At the AM05 level, Hg substituting for Al in MgAlB4 [Immm] (1 in 4) shows a density of states within about 0.4 eV of the Fermi level of 0.177 states/eV per atom.

According to r²SCAN, the Ga_Si defect (site 1 of 7) in trigonal SnSi7 [P3m1] (1/28 substitution) has a density of states within about 0.4 eV of the Fermi level of 0.083 states/eV per atom.

At the r²SCAN level, monoclinic Al6NbTi [C2/m] shows a density of states within about 0.4 eV of the Fermi level of 0.302 states/eV per atom.

At the PBEsol level, ZrTiN2 [R-3m] shows a density of states within about 0.4 eV of the Fermi level of 0.392 states/eV per atom.

At the r²SCAN level, LiOsO3 [R-3c] shows a density of states within about 0.4 eV of the Fermi level of 0.552 states/eV per atom.

At the PBEsol level, F substituting for O in a sheet of SnO (12.5% F) shows a density of states within about 0.4 eV of the Fermi level of 0.262 states/eV per atom.

At the r²SCAN level, a neutral Si vacancy (next to 1 Co, 3 Ni and 5 Ti) in Ti2CoNiSi2 [Pmn21] (24-atom cell) (remark: doubtful: the average over energy may be far from the value at the Fermi level itself, and can even change the other way) shows a density of states within about 0.4 eV of the Fermi level of 0.741 states/eV per atom.

At the PW91 level, TaWN2 [P-6m2] shows a density of states within about 0.4 eV of the Fermi level of 0.386 states/eV per atom.

According to r²SCAN, the V_Pb⁰ defect in A15 PbNb3 (cell size N_atoms = 32) has a density of states within about 0.4 eV of the Fermi level of 1.121 states/eV per atom.

At the optB86b-vdW level, the Sb_Mg defect (next to 6 Te) in rhombohedral Mg4CdSeTe4 [R-3m] (25% Sb-doped) shows a density of states within about 0.4 eV of the Fermi level of 0.197 states/eV per atom.

According to r²SCAN, CuGaS2 [Cm] (under -1% of biaxial strain in the (10-10) plane) has a density of states within about 0.4 eV of the Fermi level of 0.109 states/eV per atom.

At the rev-vdW-DF2 level, the H_O defect (site 1 of 5) in orthorhombic WSnO5 [Pmma] (5% H-doped) shows a density of states within about 0.4 eV of the Fermi level of 0.160 states/eV per atom.

At the PBEsol level, the O_i⁰ defect in hexagonal MoN [P63/mmc] (cell size N_atoms = 32) shows a density of states within about 0.4 eV of the Fermi level of 0.362 states/eV per atom.

At the PBEsol level, rhombohedral Si2CGe [R3m] shows a density of states within about 0.4 eV of the Fermi level of 0.212 states/eV per atom.

According to r²SCAN, the In_Mg⁰ defect (next to 2 In and 10 Mg) in hexagonal InMg5 [P-62m] (cell size N_atoms = 36) has a density of states within about 0.4 eV of the Fermi level of 0.370 states/eV per atom.

At the rev-vdW-DF2 level, Hf4CN3 [Cmmm] shows a density of states within about 0.4 eV of the Fermi level of 0.249 states/eV per atom.

At the r²SCAN level, the Au_Ag defect (site 3 of 5) in monoclinic Sn2CuAg5 [Pm] (5% Au-doped) shows a density of states within about 0.4 eV of the Fermi level of 0.253 states/eV per atom.

At the TPSS level, cubic Ge5As3 [Pm-3m] shows a density of states within about 0.4 eV of the Fermi level of 0.435 states/eV per atom.

At the PBE level, rhombohedral InAuTe2 [R3m] shows a density of states within about 0.4 eV of the Fermi level of 0.209 states/eV per atom.

At the PBEsol level, the V_N⁰ defect in TiN (cell size N_atoms = 32) (remark: doubtful: the k-mesh, or the interpolation on it, may be too coarse) shows a density of states within about 0.4 eV of the Fermi level of 0.408 states/eV per atom.

At the r²SCAN level, the v_Se⁰ defect in trigonal VWS3Se [P3m1] (cell size N_atoms = 24) shows a density of states within about 0.4 eV of the Fermi level of 0.258 states/eV per atom, a spin polarisation near the Fermi level of -37.95 %, a net spin moment of the cell of 3.627 μB and a largest spin moment on one atom of 0.857 μB.

According to PBEsol, the V_Ag⁰ defect in cubic Ag2Na [Fd-3m] (cell size N_atoms = 24) has a density of states within about 0.4 eV of the Fermi level of 0.273 states/eV per atom.

According to PW91, a 2D sheet of WNbTe3S (remark: doubtful) has a density of states within about 0.4 eV of the Fermi level of 0.544 states/eV per atom.

According to PBE, tetragonal ScGaInSb3 [I4mm] has a density of states within about 0.4 eV of the Fermi level of 0.478 states/eV per atom.

According to PBE, Cu2NiTi3S8 [R-3m] has a density of states within about 0.4 eV of the Fermi level of 0.420 states/eV per atom, a spin polarisation near the Fermi level of 10.76 % and a largest spin moment on one atom of 0.759 μB.

According to revPBE, the N_C defect (site 4 of 5) in rhombohedral ZrHfAl4C5 [R3m] (20% N-doped) has a density of states within about 0.4 eV of the Fermi level of 0.084 states/eV per atom.

At the r²SCAN level, the V_Si⁰ defect (next to 2 Pd and 4 Pt) in monoclinic PdPtGeSi [Pm] (cell size N_atoms = 32) shows a density of states within about 0.4 eV of the Fermi level of 0.233 states/eV per atom.

At the PBEsol level, the Ga_As⁰ defect in rhombohedral GaBPAs [R3m] (cell size N_atoms = 28) shows a density of states within about 0.4 eV of the Fermi level of 0.173 states/eV per atom.

According to LDA, a neutral Ca-on-Sn antisite in CaHfAg2Sn4 [P4/mmm] (32-atom cell) has a density of states within about 0.4 eV of the Fermi level of 0.427 states/eV per atom.

According to LAK, the Au_Cu defect in rhombohedral Al3Cu2 [R-3m] (25% Au-doped) has a density of states within about 0.4 eV of the Fermi level of 0.275 states/eV per atom.

According to PBEsol, a neutral Ti-on-Zr antisite (site 1 of 3) in HfZr3Ti2N6 [Cm] (36-atom cell) has a density of states within about 0.4 eV of the Fermi level of 0.393 states/eV per atom.

At the PW91 level, the Ag_Cu defect in lautite (CuAsS) [Pnma] (1/8 substitution) shows a density of states within about 0.4 eV of the Fermi level of 0.109 states/eV per atom.